| formula | symmetry | case | functional | remark | result |
|---|---|---|---|---|---|
| Cr5RbS8 | C2/m | +0.5% (001) biaxial strain | hybrid DFT (HSE06) | - | largest local spin magnetic moment μ_spin 3.090 μ_B |
| Nb6Cr5Ni | Immm | - | SevenNet-0 (machine-learned potential) | - | min. optical phonon freq. at Γ (imag. as negative) 90.79 cm^-1 |
| MgYRh2Sn2 | P-3m1 | - | hybrid DFT (HSE06) | - | density of states within about 0.2 eV of the Fermi energy 0.361 states/eV per atom; Hill shear modulus 44.53 GPa; VRH-averaged elastic modulus E 115.9 GPa; second-order elastic constant C11 195.3 GPa; second-order elastic constant C12 84.00 GPa; second-order elastic constant C13 58.27 GPa |
| C7H3ClN2O2 | P-1 | uniaxial [010] strain of +1.6%, laterally clamped | HSE06+D3 | - | theoretical direct band gap 3.948 eV |
| C2GePTi4 | P-6m2 | +1% uniaxial strain parallel to [11-20] | DFT (r2SCAN) | - | density of states within about 0.2 eV of the Fermi energy 0.381 states/eV per atom; E(ε) − E(0) 1.092 meV per atom; uniaxial tensile stress (negative in compression) 2.651 GPa |
| Cl5STaTl2 | I4mm | - | LAK | - | hole eff. mass (directional harmonic avg.) 1.372 m0 |
| Fe3Ni4Si | I4/mmm | - | DFT (PBEsol) | - | formation energy from the elements -0.2 eV/atom |
| PbSnMgSe3 | Imm2 | - | GW (G₀W₀@r2SCAN) | - | theoretical electronic band gap 0.8 eV |
| La2MgO6Zr | R-3 | +1% (0001) biaxial strain | DFT (PBEsol) | doubtful | electron effective mass 2.00 m0 |
| BiInPd4Sb2 | Cm | Cm ordering | PBEsol+DMFT | - | largest long-lived d-shell local moment in the paramagnetic state 0.019 μ_B; max. d-shell μ_inst 0.715 μ_B; quasiparticle mass renormalisation 1.014 |
| Al3GaMg2O8 | R3m | -2.4% (10-10) biaxial strain | GW (G₀W₀@r2SCAN) | - | theoretical direct band gap 6.935 eV |
| Si2C3 | Imma | +0.8% biaxial strain in the (010) plane | r2SCAN+D3(BJ) | doubtful: the k-mesh, or the interpolation on it, may be too coarse | density of states within about 0.2 eV of the Fermi energy 0.201 states/eV per atom |
| MoCoGaC | P63mc | - | PET-OMat-S (machine-learned potential) | - | θD from the mean sound velocity 467.1 K |
| Co2FeNi9 | P4/mmm | under 2 GPa pressure | DFT (LDA) | - | theoretical electronic band gap 0.0 eV |
| Lu3InO6 | R-3 | - | SevenNet-0 (machine-learned potential) | without LO-TO splitting | highest Γ-point phonon frequency 600 cm^-1 |
| CoHf5Ru4 | P4/mmm | - | BLYP | - | density of states within about 0.2 eV of the Fermi energy 0.433 states/eV per atom |